First-principles data

transition-state theory on r2SCAN+rVV10 (no better than guessing on published processes) run on Si(100)-(2×1):Cl with one Cl per dimer atom versus amorphous SiO2 with 4.1 OH nm⁻², initial uptake of bis(cyclopentadienyl)ruthenium with no inhibitor, P_prec = 10 Pa (remark: this method missed its lab check on sticking probabilities; first steps on ideal surfaces, not a film's selectivity; one patch of a glass that a learned potential made; the limits are for a further step that takes 1 s or no time; the slab has a lower form; this approach missed its lab check on selectivity; uptake on Cl-terminated Si may be too high) finished: lower bound of the common logarithm of the Cl-terminated Si to SiO2 uptake-rate ratio at T = 150 °C = -35.1, lower bound of the common logarithm of the Cl-terminated Si to SiO2 uptake-rate ratio at T = 250 °C = -29.4, lower bound of the common logarithm of the Cl-terminated Si to SiO2 uptake-rate ratio at T = 350 °C = -25.7, upper limit of log10 selectivity (ratio of uptake rates) for Cl-terminated Si over SiO2 at 150 °C = -26.0, upper limit of log10 selectivity (ratio of uptake rates) for Cl-terminated Si over SiO2 at 250 °C = -22.0, upper limit of log10 selectivity (ratio of uptake rates) for Cl-terminated Si over SiO2 at 350 °C = -19.3